Relaxed structures from a DFT study of SiCl4 adsorbed on Si-terminated tetragonal MoSi2(112) precovered with 19.4 Mo per nm²

They can include metastable forms and reference structures, such as a clean host or a free molecule. Learned potentials proposed many of the starting structures, and made any amorphous part.

A slab (Cl4Mo48Si61), relaxed in rev-vdW-DF2 with the first 48 atoms held:
113
Lattice="12.8556 0 0 -3.222 9.6417 0 0 0 30" pbc="T T F"
Si 3.178 3.18 6
Si 9.606 3.18 6
Si -0.039 6.394 6
Si 6.389 6.394 6
Si 3.172 9.608 6
Si 9.6 9.608 6
Si 5.609 2.397 6.673
Si 12.036 2.397 6.673
Si 2.392 5.611 6.673
Si 8.82 5.611 6.673
Si -0.825 8.825 6.673
Si 5.603 8.825 6.673
Mo 1.581 1.583 7.321
Mo 8.009 1.583 7.321
Mo 4.793 4.797 7.321
Mo 11.22 4.797 7.321
Mo 1.576 8.011 7.321
Mo 8.004 8.011 7.321
Si 3.982 0.769 7.968
Si 10.41 0.769 7.968
Si 0.765 3.983 7.968
Si 7.193 3.983 7.968
Si 3.977 7.197 7.968
Si 10.404 7.197 7.968
Si 3.196 3.199 8.641
Si 9.624 3.199 8.641
Si -0.02 6.413 8.641
Si 6.407 6.413 8.641
Si 3.191 9.627 8.641
Si 9.619 9.627 8.641
Mo 5.597 2.385 9.289
Mo 12.024 2.385 9.289
Mo 2.38 5.599 9.289
Mo 8.808 5.599 9.289
Mo -0.836 8.813 9.289
Mo 5.591 8.813 9.289
Si 1.57 1.571 9.937
Si 7.997 1.571 9.937
Si 4.781 4.785 9.937
Si 11.209 4.785 9.937
Si 1.564 7.999 9.937
Si 7.992 7.999 9.937
Si 4 0.787 10.609
Si 10.428 0.787 10.609
Si 0.784 4.001 10.609
Si 7.212 4.001 10.609
Si 3.995 7.215 10.609
Si 10.423 7.215 10.609
Mo 3.186 3.184 11.277
Mo 9.61 3.184 11.27
Mo -0.023 6.405 11.296
Mo 6.391 6.402 11.256
Mo 3.184 9.604 11.288
Mo 9.607 9.628 11.278
Si 5.604 2.371 11.888
Si 12.013 2.385 11.933
Si 2.369 5.584 11.946
Si 8.812 5.612 11.896
Si -0.838 8.816 11.939
Si 5.577 8.798 11.921
Si 8.01 8.031 12.521
Si 1.577 1.603 12.605
Si 8.028 1.562 12.589
Si 4.805 4.779 12.555
Si 11.212 4.815 12.55
Si 1.597 8.023 12.613
Mo 4.022 0.784 13.205
Mo 10.417 0.798 13.241
Mo 0.765 4.007 13.229
Mo 7.244 4.006 13.155
Mo 10.412 7.24 13.19
Mo 3.987 7.181 13.252
Si 3.16 3.205 13.948
Si 6.385 6.399 13.919
Si 0.005 0.001 13.977
Si 9.566 3.163 13.963
Si -0.003 6.43 13.989
Si 3.211 9.573 14.016
Si 5.857 2.398 14.462
Si 8.782 5.71 14.558
Si 5.586 8.773 14.569
Si 11.991 2.482 14.685
Si 2.428 5.628 14.702
Si -0.753 8.855 14.721
Mo 4.991 4.693 15.125
Mo 11.146 4.925 15.103
Mo 7.988 8.112 15.077
Mo 8.064 1.427 15.299
Mo 1.481 1.68 15.254
Mo 1.682 8.094 15.288
Mo 4.003 1.361 15.801
Mo 7.599 3.921 15.972
Mo 10.321 7.332 16.029
Mo 10.495 0.767 16.066
Mo 0.684 4.223 16.082
Mo 4.22 6.973 16.117
Mo 7.126 6.24 16.6
Mo 10.166 3.215 16.654
Mo 3.102 4.04 16.672
Mo -0.148 6.675 16.753
Mo -3.17 9.627 16.858
Mo 5.796 2.461 17.028
Mo 3.092 9.545 16.987
Mo 5.658 8.743 17.119
Mo -0.452 9.309 17.196
Mo -0.325 2.291 17.373
Mo 9.42 5.494 17.517
Mo 2.2 6.239 17.527
Si -1.904 7.783 18.449
Cl 4.569 0.698 18.693
Cl 4.507 9.37 19.097
Cl 9.752 6.152 19.811
Cl 2.32 6.514 19.781

A slab (Cl4Mo48Si61), relaxed in rev-vdW-DF2 with the first 48 atoms held:
113
Lattice="12.8556 0 0 -3.222 9.6417 0 0 0 30" pbc="T T F"
Si 3.178 3.18 6
Si 9.606 3.18 6
Si -0.039 6.394 6
Si 6.389 6.394 6
Si 3.172 9.608 6
Si 9.6 9.608 6
Si 5.609 2.397 6.673
Si 12.036 2.397 6.673
Si 2.392 5.611 6.673
Si 8.82 5.611 6.673
Si -0.825 8.825 6.673
Si 5.603 8.825 6.673
Mo 1.581 1.583 7.321
Mo 8.009 1.583 7.321
Mo 4.793 4.797 7.321
Mo 11.22 4.797 7.321
Mo 1.576 8.011 7.321
Mo 8.004 8.011 7.321
Si 3.982 0.769 7.968
Si 10.41 0.769 7.968
Si 0.765 3.983 7.968
Si 7.193 3.983 7.968
Si 3.977 7.197 7.968
Si 10.404 7.197 7.968
Si 3.196 3.199 8.641
Si 9.624 3.199 8.641
Si -0.02 6.413 8.641
Si 6.407 6.413 8.641
Si 3.191 9.627 8.641
Si 9.619 9.627 8.641
Mo 5.597 2.385 9.289
Mo 12.024 2.385 9.289
Mo 2.38 5.599 9.289
Mo 8.808 5.599 9.289
Mo -0.836 8.813 9.289
Mo 5.591 8.813 9.289
Si 1.57 1.571 9.937
Si 7.997 1.571 9.937
Si 4.781 4.785 9.937
Si 11.209 4.785 9.937
Si 1.564 7.999 9.937
Si 7.992 7.999 9.937
Si 4 0.787 10.609
Si 10.428 0.787 10.609
Si 0.784 4.001 10.609
Si 7.212 4.001 10.609
Si 3.995 7.215 10.609
Si 10.423 7.215 10.609
Mo 3.187 3.193 11.279
Mo 9.612 3.185 11.267
Mo -0.031 6.404 11.279
Mo 6.395 6.401 11.262
Mo 3.182 9.609 11.288
Mo 9.607 9.625 11.27
Si 5.602 2.375 11.91
Si 12.013 2.379 11.938
Si 2.369 5.59 11.938
Si 8.798 5.596 11.914
Si -0.845 8.813 11.932
Si 5.578 8.801 11.916
Si 11.216 4.812 12.528
Si 8.018 8.026 12.521
Si 1.585 1.602 12.562
Si 8.019 1.565 12.599
Si 4.804 4.791 12.563
Si 1.591 8.025 12.592
Mo 4 0.798 13.208
Mo 10.428 0.786 13.223
Mo 7.232 3.99 13.194
Mo 3.995 7.189 13.236
Mo 10.391 7.228 13.222
Mo 0.769 4.012 13.266
Si -0.01 6.438 13.927
Si 6.397 6.424 13.905
Si 12.853 0.002 13.984
Si 3.216 3.192 13.954
Si 9.575 3.171 13.953
Si 3.159 9.582 13.997
Si 5.609 8.835 14.549
Si 5.769 2.404 14.556
Si 12.032 2.45 14.607
Si 8.769 5.645 14.633
Si -0.792 8.828 14.633
Si 2.372 5.568 14.692
Mo 11.188 4.909 15.048
Mo 1.589 1.641 15.137
Mo 5.001 4.768 15.13
Mo 7.976 8.093 15.081
Mo 1.593 8.007 15.202
Mo 8.055 1.482 15.256
Mo 4.023 1.137 15.968
Mo 7.464 3.89 16.041
Mo 4.172 7.067 16.023
Mo 10.6 0.792 16.099
Mo 10.29 7.282 16.067
Mo 0.624 3.99 16.293
Mo 10.167 3.235 16.59
Mo 3.134 3.865 16.645
Mo 7.067 6.298 16.625
Mo -0.213 6.526 16.668
Mo 0.068 0.037 16.773
Mo 3.241 9.554 16.752
Mo 5.68 8.765 17.097
Mo 5.726 2.479 17.192
Mo -0.558 9.055 17.167
Mo 2.101 6.29 17.271
Mo 9.482 5.391 17.479
Mo 1.847 1.824 17.723
Si -0.678 2.21 17.79
Cl 6.609 7.297 18.821
Cl 6.649 0.99 18.943
Cl 3.88 3.234 18.897
Cl 9.827 5.545 19.719

A slab (Cl4Mo48Si61), relaxed in rev-vdW-DF2 with the first 48 atoms held:
113
Lattice="12.8556 0 0 -3.222 9.6417 0 0 0 30" pbc="T T F"
Si 3.178 3.18 6
Si 9.606 3.18 6
Si -0.039 6.394 6
Si 6.389 6.394 6
Si 3.172 9.608 6
Si 9.6 9.608 6
Si 5.609 2.397 6.673
Si 12.036 2.397 6.673
Si 2.392 5.611 6.673
Si 8.82 5.611 6.673
Si -0.825 8.825 6.673
Si 5.603 8.825 6.673
Mo 1.581 1.583 7.321
Mo 8.009 1.583 7.321
Mo 4.793 4.797 7.321
Mo 11.22 4.797 7.321
Mo 1.576 8.011 7.321
Mo 8.004 8.011 7.321
Si 3.982 0.769 7.968
Si 10.41 0.769 7.968
Si 0.765 3.983 7.968
Si 7.193 3.983 7.968
Si 3.977 7.197 7.968
Si 10.404 7.197 7.968
Si 3.196 3.199 8.641
Si 9.624 3.199 8.641
Si -0.02 6.413 8.641
Si 6.407 6.413 8.641
Si 3.191 9.627 8.641
Si 9.619 9.627 8.641
Mo 5.597 2.385 9.289
Mo 12.024 2.385 9.289
Mo 2.38 5.599 9.289
Mo 8.808 5.599 9.289
Mo -0.836 8.813 9.289
Mo 5.591 8.813 9.289
Si 1.57 1.571 9.937
Si 7.997 1.571 9.937
Si 4.781 4.785 9.937
Si 11.209 4.785 9.937
Si 1.564 7.999 9.937
Si 7.992 7.999 9.937
Si 4 0.787 10.609
Si 10.428 0.787 10.609
Si 0.784 4.001 10.609
Si 7.212 4.001 10.609
Si 3.995 7.215 10.609
Si 10.423 7.215 10.609
Mo 3.184 3.178 11.29
Mo 9.612 3.195 11.276
Mo -0.023 6.394 11.27
Mo 6.391 6.402 11.269
Mo 3.178 9.619 11.259
Mo 9.615 9.621 11.29
Si 5.585 2.376 11.919
Si 12.023 2.382 11.932
Si 2.39 5.588 11.901
Si 8.797 5.607 11.922
Si -0.84 8.792 11.947
Si 5.585 8.823 11.912
Si 8.012 1.598 12.536
Si 1.598 7.997 12.541
Si 7.996 8.03 12.543
Si 1.606 1.58 12.594
Si 4.801 4.786 12.592
Si 11.216 4.819 12.586
Mo 10.413 0.816 13.219
Mo 0.789 3.994 13.204
Mo 7.209 4.017 13.217
Mo 4.028 7.222 13.203
Mo 10.407 7.214 13.2
Mo 4.008 0.747 13.253
Si 6.399 0 13.939
Si 9.628 3.223 13.921
Si -0.015 6.393 13.936
Si 6.352 6.406 13.941
Si 3.182 3.134 13.978
Si -3.203 9.616 13.969
Si 2.561 5.598 14.519
Si 5.569 2.385 14.591
Si -0.75 2.451 14.651
Si 8.778 5.692 14.651
Si -0.73 8.817 14.718
Si 5.542 8.912 14.682
Mo 7.951 1.714 15.097
Mo 1.775 7.913 15.073
Mo 7.976 8.15 15.085
Mo 1.611 1.562 15.23
Mo 4.829 4.713 15.218
Mo 11.156 4.918 15.223
Mo 0.762 4.402 15.917
Mo 10.386 0.911 16.004
Mo 7.236 4.038 16.048
Mo 4.261 7.162 16.093
Mo 10.361 7.417 16.052
Mo 4.313 0.555 16.175
Mo 9.729 3.329 16.642
Mo 6.946 6.467 16.601
Mo 3.1 3.063 16.666
Mo -0.076 7.135 16.673
Mo 12.77 0.165 16.813
Mo 3.876 9.602 16.764
Mo 5.593 2.576 17.174
Mo -0.646 2.73 17.187
Mo 2.66 5.618 17.154
Mo 9.293 5.585 17.38
Mo 6.299 8.787 17.427
Mo -0.855 9.411 17.564
Si 2.067 8.101 17.671
Cl 4.054 4.021 18.772
Cl 8.029 0.126 19.081
Cl -0.269 1.242 19.063
Cl 2.84 0.055 19.781

A slab (Cl4Mo48Si61), relaxed in rev-vdW-DF2 with the first 48 atoms held:
113
Lattice="12.8556 0 0 -3.222 9.6417 0 0 0 30" pbc="T T F"
Si 3.178 3.18 6
Si 9.606 3.18 6
Si -0.039 6.394 6
Si 6.389 6.394 6
Si 3.172 9.608 6
Si 9.6 9.608 6
Si 5.609 2.397 6.673
Si 12.036 2.397 6.673
Si 2.392 5.611 6.673
Si 8.82 5.611 6.673
Si -0.825 8.825 6.673
Si 5.603 8.825 6.673
Mo 1.581 1.583 7.321
Mo 8.009 1.583 7.321
Mo 4.793 4.797 7.321
Mo 11.22 4.797 7.321
Mo 1.576 8.011 7.321
Mo 8.004 8.011 7.321
Si 3.982 0.769 7.968
Si 10.41 0.769 7.968
Si 0.765 3.983 7.968
Si 7.193 3.983 7.968
Si 3.977 7.197 7.968
Si 10.404 7.197 7.968
Si 3.196 3.199 8.641
Si 9.624 3.199 8.641
Si -0.02 6.413 8.641
Si 6.407 6.413 8.641
Si 3.191 9.627 8.641
Si 9.619 9.627 8.641
Mo 5.597 2.385 9.289
Mo 12.024 2.385 9.289
Mo 2.38 5.599 9.289
Mo 8.808 5.599 9.289
Mo -0.836 8.813 9.289
Mo 5.591 8.813 9.289
Si 1.57 1.571 9.937
Si 7.997 1.571 9.937
Si 4.781 4.785 9.937
Si 11.209 4.785 9.937
Si 1.564 7.999 9.937
Si 7.992 7.999 9.937
Si 4 0.787 10.609
Si 10.428 0.787 10.609
Si 0.784 4.001 10.609
Si 7.212 4.001 10.609
Si 3.995 7.215 10.609
Si 10.423 7.215 10.609
Mo 3.186 3.184 11.273
Mo 9.611 3.189 11.27
Mo -0.025 6.408 11.296
Mo 6.392 6.401 11.257
Mo 3.185 9.603 11.278
Mo 9.607 9.623 11.27
Si 5.598 2.37 11.893
Si 12.016 2.391 11.931
Si 2.371 5.588 11.94
Si 8.803 5.606 11.907
Si -0.84 8.814 11.94
Si 5.586 8.8 11.909
Si 8.012 8.023 12.524
Si 1.577 1.606 12.589
Si 8.027 1.567 12.574
Si 4.804 4.779 12.561
Si 11.221 4.815 12.559
Si 1.597 8.027 12.584
Mo 4.01 0.788 13.219
Mo 10.429 0.803 13.221
Mo 0.776 4.019 13.24
Mo 7.227 3.994 13.17
Mo 3.999 7.185 13.236
Mo 10.412 7.241 13.23
Si 12.843 0.009 13.932
Si 3.198 3.193 13.94
Si 9.57 3.172 13.948
Si 6.387 6.394 13.931
Si 3.212 9.579 13.947
Si -0.021 6.432 14.001
Si 5.794 2.354 14.489
Si 5.608 8.79 14.549
Si 8.787 5.703 14.564
Si 11.974 2.473 14.68
Si 2.46 5.621 14.699
Si -0.805 8.86 14.697
Mo 11.138 4.904 15.115
Mo 8.01 8.101 15.081
Mo 8.068 1.443 15.235
Mo 1.502 1.705 15.206
Mo 4.983 4.678 15.151
Mo 1.639 8.085 15.22
Mo 3.95 1.328 15.965
Mo 7.576 3.928 15.974
Mo 10.528 0.742 16.063
Mo 0.765 4.148 16.097
Mo 4.304 6.993 16.083
Mo 10.313 7.261 16.156
Mo 7.213 6.263 16.63
Mo 0.217 0.064 16.666
Mo 10.172 3.114 16.656
Mo 3.131 3.974 16.703
Mo -0.193 6.575 16.789
Mo 3.088 9.52 16.775
Mo 5.854 2.409 17.039
Mo 5.483 8.852 17.087
Mo -0.349 9.011 17.23
Mo 2.166 6.365 17.313
Mo -0.331 2.302 17.437
Mo 9.488 5.403 17.477
Cl -0.453 9.577 19.716
Cl 0.333 2.452 19.844
Cl 9.052 8.78 19.969
Si 0.87 0.479 20.468
Cl 1.059 0.593 22.505

A slab (Cl4Mo48Si61), relaxed in rev-vdW-DF2 with the first 48 atoms held:
113
Lattice="12.8556 0 0 -3.222 9.6417 0 0 0 30" pbc="T T F"
Si 3.178 3.18 6
Si 9.606 3.18 6
Si -0.039 6.394 6
Si 6.389 6.394 6
Si 3.172 9.608 6
Si 9.6 9.608 6
Si 5.609 2.397 6.673
Si 12.036 2.397 6.673
Si 2.392 5.611 6.673
Si 8.82 5.611 6.673
Si -0.825 8.825 6.673
Si 5.603 8.825 6.673
Mo 1.581 1.583 7.321
Mo 8.009 1.583 7.321
Mo 4.793 4.797 7.321
Mo 11.22 4.797 7.321
Mo 1.576 8.011 7.321
Mo 8.004 8.011 7.321
Si 3.982 0.769 7.968
Si 10.41 0.769 7.968
Si 0.765 3.983 7.968
Si 7.193 3.983 7.968
Si 3.977 7.197 7.968
Si 10.404 7.197 7.968
Si 3.196 3.199 8.641
Si 9.624 3.199 8.641
Si -0.02 6.413 8.641
Si 6.407 6.413 8.641
Si 3.191 9.627 8.641
Si 9.619 9.627 8.641
Mo 5.597 2.385 9.289
Mo 12.024 2.385 9.289
Mo 2.38 5.599 9.289
Mo 8.808 5.599 9.289
Mo -0.836 8.813 9.289
Mo 5.591 8.813 9.289
Si 1.57 1.571 9.937
Si 7.997 1.571 9.937
Si 4.781 4.785 9.937
Si 11.209 4.785 9.937
Si 1.564 7.999 9.937
Si 7.992 7.999 9.937
Si 4 0.787 10.609
Si 10.428 0.787 10.609
Si 0.784 4.001 10.609
Si 7.212 4.001 10.609
Si 3.995 7.215 10.609
Si 10.423 7.215 10.609
Mo 3.193 3.181 11.271
Mo 9.607 3.188 11.269
Mo -0.024 6.407 11.29
Mo 6.394 6.405 11.258
Mo 3.179 9.605 11.29
Mo 9.606 9.623 11.275
Si 5.606 2.374 11.902
Si 12.014 2.393 11.922
Si 2.376 5.579 11.95
Si 8.801 5.609 11.912
Si -0.838 8.81 11.931
Si 5.579 8.803 11.919
Si 4.815 4.784 12.541
Si 11.212 4.816 12.542
Si 8.007 8.026 12.534
Si 1.576 1.605 12.585
Si 8.018 1.571 12.593
Si 1.601 8.009 12.593
Mo 4.006 0.78 13.204
Mo 10.427 0.803 13.215
Mo 0.767 4 13.202
Mo 7.245 4.008 13.203
Mo 10.406 7.245 13.22
Mo 4.002 7.175 13.255
Si 12.843 0.009 13.922
Si 3.201 3.18 13.939
Si 9.569 3.191 13.942
Si 6.396 6.429 13.936
Si 0.015 6.403 13.97
Si 3.175 9.564 13.98
Si 5.778 2.383 14.519
Si 11.997 2.48 14.648
Si 5.565 8.812 14.591
Si -0.771 8.884 14.645
Si 2.48 5.616 14.727
Si 8.757 5.696 14.68
Mo 4.996 4.701 15.072
Mo 11.194 4.938 15.083
Mo 7.947 8.14 15.093
Mo 8.047 1.497 15.218
Mo 1.517 1.7 15.222
Mo 1.589 8.008 15.228
Mo 3.977 1.182 15.918
Mo 10.457 0.823 16.042
Mo 10.373 7.332 16.012
Mo 7.484 3.945 16.095
Mo 0.722 4.196 16.057
Mo 4.31 6.986 16.178
Mo 0.089 0.105 16.646
Mo 10.17 3.252 16.599
Mo 3.153 3.916 16.661
Mo 3.108 9.467 16.672
Mo 7.108 6.385 16.768
Mo -0.089 6.582 16.813
Mo 5.881 2.385 17.146
Mo 5.611 9.001 17.176
Mo -0.651 9.146 17.185
Mo -0.342 2.362 17.38
Mo 9.528 5.565 17.441
Mo 2.363 6.201 17.557
Si 5.297 4.878 17.664
Cl 7.284 0.797 18.771
Cl 8.03 6.545 19.091
Cl -0.282 7.66 19.064
Cl 2.835 6.485 19.773
